Computed values

PBE predicts that Rb4P3Br3 in No. 8 has a mean distance from the Rb site to its first shell of neighbours of 3.537 Å.